First-principles data

[DFT (PBEsol)] ordered Mo₀.₅W₀.₅Si₂(100) surface (Cmmm), film thickness 4.5 Å: N(E) within ~0.2 eV of E_F = 0.732 states/eV per atom
[optB88-vdW] β-brass (CuZn), (110) slab, film thickness 10.3 Å: N(E) within ~0.2 eV of E_F = 0.345 states/eV per atom
[revPBE] CoGeIrSi (P2₁) (remark: doubtful): N(E) within ~0.2 eV of E_F = 0.258 states/eV per atom
[DFT (PBEsol)] As₂Co₂Eu(101) surface (I4/mmm), film thickness 7.4 Å (remark: doubtful): N(E) within ~0.2 eV of E_F = 1.134 states/eV per atom, near-E_F spin polarization = 57.70 %
[SCAN] Fe(111) surface (Fm3̄m), film thickness 9.8 Å (remark: doubtful): N(E) within ~0.2 eV of E_F = 1.671 states/eV per atom
[DFT (PBE)] Ge₂NiPt(010) surface (Pmc2₁), film thickness 12.1 Å: N(E) within ~0.2 eV of E_F = 0.562 states/eV per atom
[r2SCAN+rVV10+SOC] ZrSnS2Se2 (P2/m), sheet, 2 layers (remark: doubtful): N(E) within ~0.2 eV of E_F = 0.072 states/eV per atom
[DFT (PBE)] AgCoFe₂(110) surface (Pmmm), film thickness 8.6 Å: N(E) within ~0.2 eV of E_F = 1.031 states/eV per atom, near-E_F spin polarization = -70.53 %, maximum local spin moment = 2.770 μB
[DFT-LDA] C₃Ta₃Ti(112̄0) surface (R3m), film thickness 7.7 Å: N(E) within ~0.2 eV of E_F = 0.609 states/eV per atom
[DFT (PBE)] NbMoN2 (P63/mmc): N(E) within ~0.2 eV of E_F = 0.283 states/eV per atom, Voigt–Reuss–Hill shear modulus = 228.7 GPa, Young's modulus E in the Hill approximation = 557.3 GPa, elastic modulus C11 = 576.6 GPa, elastic modulus C12 = 177.8 GPa, elastic modulus C13 = 181.0 GPa
[DFT (PBEsol)] Al₆CuRu₂ (C2/m): N(E) within ~0.2 eV of E_F = 0.212 states/eV per atom
[DFT (PBEsol)] LiSc(110) surface (P4/mmm), film thickness 12.5 Å: N(E) within ~0.2 eV of E_F = 1.440 states/eV per atom
[rev-vdW-DF2] PdS₆Ta₂ (C2/m): N(E) within ~0.2 eV of E_F = 0.146 states/eV per atom
[r2SCAN meta-GGA] B₂CoFe (Pmc2₁): N(E) within ~0.2 eV of E_F = 0.359 states/eV per atom, near-E_F spin polarization = -45.24 %, maximum local spin moment = 1.522 μB
[DFT (PBE)] MoTe₂(001) surface (Pa3̄), film thickness 13.5 Å (remark: doubtful: the cells may differ in a second way, such as a distortion that only some of them made, so their differences needn't come from the stated change): N(E) within ~0.2 eV of E_F = 0.658 states/eV per atom
[DFT (PBE)] PtSn4 (Ccce), (001) surface, 12.8 Å film: N(E) within ~0.2 eV of E_F = 0.464 states/eV per atom
[DFT (PBEsol)] rock salt NTi (Fm3̄m): N(E) within ~0.2 eV of E_F = 0.420 states/eV per atom, average electron speed at the Fermi level = 7.112 10⁵ m/s
[DFT (PBEsol)] TiW₃ (C2/m): N(E) within ~0.2 eV of E_F = 0.681 states/eV per atom
[revPBE] Zr, (10-11) film, about 10 Å thick, with Y for the outermost Zr: N(E) within ~0.2 eV of E_F = 1.326 states/eV per atom
[DFT (PBEsol)] PtSn₃Te₈(101̄0) surface (P3̄m1), film thickness 3.7 Å: N(E) within ~0.2 eV of E_F = 0.266 states/eV per atom
[DFT (PBE)] B1 CSi(001) surface, film thickness 12.2 Å: N(E) within ~0.2 eV of E_F = 0.240 states/eV per atom
[BLYP] PdSn₄, film, in (110) orientation,, approx. thickness 8 Å, Pb instead of the outermost Sn: N(E) within ~0.2 eV of E_F = 0.446 states/eV per atom
[BLYP] NV(112̄0) surface (P6₃mc), film thickness 5.9 Å: N(E) within ~0.2 eV of E_F = 0.702 states/eV per atom
[RPBE] AgAl3, (11-20) film, about 10 Å thick, with Hg for the outermost Ag: N(E) within ~0.2 eV of E_F = 0.444 states/eV per atom